First-principles data

[r²SCAN+rVV10] hafnium sulfide (HfS3) (Cmcm, no. 63): cohesive energy including spin-orbit coupling = 5.26 eV/atom
[r²SCAN+rVV10] C8H20Cl2N2O3Pt (P-1, no. 2): cohesive energy including spin-orbit coupling = 4.13 eV/atom